Computed values

1. In3AlGa2N6 (P31m): AM05 (remark: doubtful: it includes the strain energy of another functional's geometry) energy of mixing from InGaN2 and InAlN2 in the P3m1 structure -1.237 meV/atom